First-principles data

ZnCu2AuY4 in R-3m by MS-PBEl -> density of states within about 0.2 eV of the Fermi level 0.624 states/eV per atom
VTiO3 in R-3 by PBEsol -> calculated gap between filled and empty levels 0.119 eV
Fe3H4O2F8 in C2/m, neutral O vacancy, 34-atom cell by HSE06 (remark: not the ground state) -> density of states within about 0.4 eV of the Fermi level 0.120 states/eV per atom, spin polarisation near the Fermi level -100 %, net spin moment of the cell 28 μB, largest spin moment on one atom 4.236 μB
PdSc3O in Cmcm, (110) face, t_film = 9.5 Å by PBEsol -> density of states within about 0.2 eV of the Fermi level 0.786 states/eV per atom
ZnLaSi in I-4m2, (100) face, t_film = 4.2 Å by HSE06 (remark: doubtful: this k-mesh is coarse for a metal) -> electron affinity 2.67 eV
Pd3Ni3Pt2Ge4Si4 in I4mm by PET-OMat-S (machine-learned potential) -> shear modulus (Hill average) 41.19 GPa, Young's modulus (Hill average) 112.6 GPa, highest zone-centre vibration of the computed cell 382.7 cm⁻¹, energy of mixing from PtNi3Ge2Si2 and PtPd3Ge2Si2 in the Pmm2 structure 18.14 meV/atom, Poisson's ratio (Hill average) 0.367, longitudinal speed of sound in a polycrystal 4.586 km/s
PdRb3F5 in P4/mbm, O_F defect (next to 4 Rb), 1 in every 20 substituted by SevenNet-0+D3(BJ) (machine-learned potential) -> substitution energy 4.05 eV
YLaNa2Te3S in Pm by optB88-vdW -> hole mass (harmonic mean over directions) 0.453 m_e
Li2Ba2ZrS5 in C2/m, (010) surface, 8.0 Å film by optB88-vdW -> ionization potential 5.10 eV
triiron aluminide in P4/mmm, Ni_Fe defect (next to 2 Al and 12 Fe), 1 in every 24 substituted by PBEsol+DMFT -> largest lasting moment of a d shell in the paramagnet 2.186 μB, largest instantaneous moment of a d shell 2.540 μB
BaMgCu2 in P63/mmc, (10-10) surface, 7.8 Å film by SOGGA -> work function 2.95 eV
Si4C3Ge in Pmn2_1 by r2SCAN -> density of states within about 0.4 eV of the Fermi level 0.109 states/eV per atom